DFT results

Crystal & Space group & System & Theory & Remark & Result \\
\hline
monoclinic MnInCa3O6 & C2/c & - & PBE+U & - & average volume per atom 13 Å³ per atom \\
HfCo6Ge6 & P6/mmm & -1% uniaxial strain along [11-20] & PBEsol & - & lattice constant a 4.976 Å; c-axis lattice parameter 7.701 Å; calculated density 9.794 g/cm^3; mean nearest-neighbour (NN) spacing 2.424 Å; shortest Ge–neighbor distance in the first coordination shell 2.392 Å; distance from germanium to the furthest atom in its first coordination sphere 2.616 Å \\
MoCl6 & Im-3m & - & r2SCAN+rVV10 & doubtful & directionally averaged hole effective mass (harmonic mean) 3.194 m_e \\
BaCdSnH2 & P3m1 & - & MACE-MPA-0 (machine-learned potential) & - & average volume per atom 21 Å³ per atom \\
monoclinic Ga2Cu2SSe3 & C2 & - & PET-OMat-S (machine-learned potential) & - & heat of formation -0.5 eV per atom \\
Fe3Co4 & R-3m & +0.8% uniaxial strain along [11-20] & LDA & - & average volume per atom 10 Å³ per atom \\
triclinic Fe6Ti2LiO13 & P1 & - & PBE+U & - & magnetization M 0.9 μ_B/atom \\
tetragonal In5SbAs4 & I-4m2 & - & AM05 & doubtful: it includes the strain energy of another functional's geometry & heat of formation -0.2 eV per atom \\
rhombohedral CoIr & R-3m & uniaxial strain ∥ [0001]: +2.4% & PBEsol & - & magnetization M 0.0 μ_B/atom \\
cubic cesium antimonide & Fm-3m & (110) in-plane biaxial strain of +1.6% & PBE & - & lowest ω_opt(Γ) (< 0 if imaginary) 28.12 cm^-1 \\
trigonal Ni2FeO3 & P-3m1 & (10-10) in-plane biaxial strain of +1.6% & vdW-DF-C09 & not the ground state & magnetization M 1.1 μ_B/atom \\
trigonal Sc2Ge2Te5 & P-3m1 & - & rVV10 & - & lattice constant a 4.235 Å; c-axis lattice parameter 17.25 Å; calculated density 5.413 g/cm^3; mean nearest-neighbour (NN) spacing 2.957 Å; shortest Ge–neighbor distance in the first coordination shell 3.015 Å; distance from germanium to the furthest atom in its first coordination sphere 3.045 Å \\